Computed values

[HSE06] Cs₂Pd₃Se₄ (space group #69): theoretical energy gap = 1.8 eV